Simulation summary

Within r2SCAN meta-GGA, a neutral Al antisite on the Mg site (8-fold site) in Mg4Sc5Al (P4/mmm) (40-atom cell, chemical potentials of the pure elements) is found to have a formation energy of -1.03 eV. A neutral Ge vacancy (site 1 of 4) in SiGe (R3) (48-atom simulation cell, Si-rich chemical potentials) was studied in DFT (PBEsol), where its formation energy equals 3.33 eV. Within vdW-DF, a neutral O interstitial in ScIn2AlN4 (R-3m) (32-atom cell, from the pure elements) (remark: doubtful: it includes the strain energy of another functional's geometry) is found to have a formation energy of 1.06 eV. Within PET-OMat-S (machine-learned potential), a neutral Co vacancy in CoAgCu6 (P4/mmm) (32-atom cell, chemical potentials of the pure elements) is found to have a formation energy of 0.49 eV.